First-principles data

At the DFT-PBEsol level, AlInO$_3$ (C2/m) shows a formation energy from the elements of -2.23 eV per atom. According to DFT-PBE, Tl2Ga2SeTe3 (Cmmm) has a mass per unit volume of 6.700 g cm⁻³, a nearest-neighbor distance averaged over all atoms of 2.804 Å, a unit-cell edge length a of 12.04 Å, a lattice parameter b of 12.17 Å and a unit-cell edge length c of 6.832 Å. According to GLLB-SC, TiSiO$_4$ (P$\bar{3}$m1) (at 8 GPa) has a hole effective mass (harmonic mean over directions) of 1.480 m₀. According to DFT-PBE, ordered In$_{0.5}$Ga$_{1.5}$O$_3$ (R3) (uniaxial [0001] strain of +2.4%) has a mean lateral strain ε$_{lat}$ of -0.506 %. According to SevenNet-0 (machine-learned potential), ordered In$_{0.75}$Ga$_{0.25}$N (Pm) has a V/N of 14.9 Å³ per atom. According to WC, Fe6Co5Ni (Cmmm) has a net spin moment of 2.16 μB per atom. At the HSEsol level, In3Ga2AlP6 (C2) (on the lattice of In3Ga2AlAs6) shows a calculated E$_g$ (direct) of 1.254 eV. At the MACE-MPA-0 (machine-learned potential) level, TaLiF$_6$ (R$\bar{3}$) shows a V/N of 16.1 Å³ per atom.